r²SCAN predicts that Pb on Si's site at the Frank partial of interstitial type in Si (Fd-3m) (Burgers vector 1/3⟨111⟩, line along ⟨110⟩, fault plane (111), core structure: 5/7 ring, with every atom fourfold, one defect per 15.4 Å of line) has a Pb nearest-neighbour distance at the dislocation core (q = 0) of 2.62 Å, a net atomic charge of Pb at the dislocation core from Löwdin population analysis, charge state 0 of 0.08 e, a lowest-energy site to core center distance (q = 0) of 3.6 Å and an excess Voronoi volume of its most stable site in the clean dislocation core, for charge state 0 of 10.2 %.